First-principles data

YSc₂H₃I₆ (Cm) by optB86b-vdW -> hole effective mass (harmonic mean over directions) 1.288 m_e
ordered Mg₀.₂Cd₀.₈Se (Cm) by DFT (PBEsol) -> hole effective mass (harmonic mean over directions) 0.235 m_e
BaSr₂La₄O₉ (R3) by r2SCAN meta-GGA (remark: doubtful) -> hole effective mass (harmonic mean over directions) 1.915 m_e
BeZnTe₂ (I4̄2d) by r²SCAN+SOC -> hole effective mass (harmonic mean over directions) 0.248 m_e
TiSn₃S₃Se₅ (Pm) by r²SCAN+D3(BJ) (remark: doubtful) -> hole effective mass (harmonic mean over directions) 0.786 m_e
Al₅AsP₃Sb (Cm) by DFT (PBEsol) -> hole effective mass (harmonic mean over directions) 0.340 m_e, Hill-averaged shear modulus GH 40.23 GPa, VRH-averaged elastic modulus E 102.5 GPa, ω_max(Γ) of the simulation cell 430.6 cm^-1, formation energy referenced to the Imm2 phases of Al₅As₄Sb and Al₅P₄Sb 2.239 meV per atom, ν (Hill average) 0.274
Li₂AgAsSe₄ (I4̄2m) by vdW-DF-C09 -> hole effective mass (harmonic mean over directions) 1.198 m_e
In₂GaAlS₆ (C2/c) by DFT (PBEsol) -> hole effective mass (harmonic mean over directions) 1.917 m_e, Hill-averaged shear modulus GH 17.02 GPa, VRH-averaged elastic modulus E 43.41 GPa, ν (Hill average) 0.276, polycrystalline longitudinal sound velocity 3.787 km s⁻¹
Sc₃AlAs₄S₁₆ (I4̄) by HSE06 hybrid DFT -> hole effective mass (harmonic mean over directions) 2.234 m_e
Ga₃Al₂BAs₆ (Cm) by DFT (PBEsol) -> hole effective mass (harmonic mean over directions) 0.111 m_e
lithium hexafluoroplumbate (P3̄1m) by DFT-LDA (remark: doubtful) -> hole effective mass (harmonic mean over directions) 6.229 m_e
ScBi₃O₆ (P2₁/c) by r2SCAN meta-GGA -> hole effective mass (harmonic mean over directions) 0.973 m_e
Cd₄SSe₂Te (I4̄2m) by r2SCAN meta-GGA -> hole effective mass (harmonic mean over directions) 0.266 m_e
pyrochlore Lu₂Zr₂O₇ (Fd3̄m) by OFR2 -> hole effective mass (harmonic mean over directions) 1.246 m_e
NaTePO₅ (P1̄) by r2SCAN meta-GGA (remark: doubtful) -> hole effective mass (harmonic mean over directions) 1.157 m_e
Li3Al2GaO6 (Cm) by MS-PBEl (remark: doubtful) -> hole effective mass (harmonic mean over directions) 1.558 m_e
RbCdInI₅Br (P1) by DFT (PBEsol) (remark: doubtful) -> hole effective mass (harmonic mean over directions) 1.191 m_e
ordered Cd₀.₈Zn₀.₂Te (I4̄) by DFT (PBEsol) -> hole effective mass (harmonic mean over directions) 0.147 m_e, Hill-averaged shear modulus GH 15.73 GPa, VRH-averaged elastic modulus E 42.06 GPa, C11 60.09 GPa, C12 32.09 GPa
Mg₂Al₂Se₃Te₂ (P3̄m1) by HSE06+D3 (remark: doubtful: two programs disagree under rVV10) -> hole effective mass (harmonic mean over directions) 0.661 m_e
SnGeO₃ (R3̄) by r²SCAN+rVV10 (remark: doubtful: differences from other cells or methods may come from unequal k-meshes, smearings or other settings) -> hole effective mass (harmonic mean over directions) 0.497 m_e
BaSrSbCl (R3m) by rev-vdW-DF2 -> hole effective mass (harmonic mean over directions) 0.521 m_e
RbSnTe₂S (P1̄) by optB88-vdW (remark: doubtful) -> hole effective mass (harmonic mean over directions) 0.496 m_e
MgSn₃O₄ (C2/m) by rVV10 (remark: doubtful) -> hole effective mass (harmonic mean over directions) 1.174 m_e
MgCuP (F4̄3m) by DFT (PBEsol) -> hole effective mass (harmonic mean over directions) 0.214 m_e, Hill-averaged shear modulus GH 41.28 GPa, VRH-averaged elastic modulus E 107.1 GPa, C11 141.9 GPa, C12 61.18 GPa
Na₂LaSbTe₂S₂ (P2/m) by HSEsol -> hole effective mass (harmonic mean over directions) 0.432 m_e, Hill-averaged shear modulus GH 21.53 GPa, VRH-averaged elastic modulus E 53.57 GPa, ω_max(Γ) of the simulation cell 231.1 cm^-1, ν (Hill average) 0.244, polycrystalline longitudinal sound velocity 3.731 km s⁻¹
HfZrTiS₆ (Cm) by HLE16 -> hole effective mass (harmonic mean over directions) 0.534 m_e
HgPb₂Br₄ (C2/m) by r2SCAN meta-GGA -> hole effective mass (harmonic mean over directions) 0.475 m_e
BiSe₂Cl₄ (P1̄) by vdW-DF-cx -> hole effective mass (harmonic mean over directions) 1.328 m_e
Hf₂SnS₆ (P3̄1m) by r²SCAN+rVV10 -> hole effective mass (harmonic mean over directions) 0.886 m_e
1T-HfSe2 (P-3m1), sheet, 1 layer by DFT-LDA -> hole effective mass (harmonic mean over directions) 0.153 m_e
Sb₂Ge₂O₇ (C2/m) by r2SCAN meta-GGA -> hole effective mass (harmonic mean over directions) 1.330 m_e
La₄SeS₃O₄ (Cm) by vdW-DF2 (remark: doubtful) -> hole effective mass (harmonic mean over directions) 0.683 m_e